Simulation summary

Compound, Symmetry, Theory, Remark, Lattice constant a [Å], Lattice constant c [Å]
SmMn6Ge6, P6/mmm, GGA-PBEsol, doubtful, 5.102, 8.063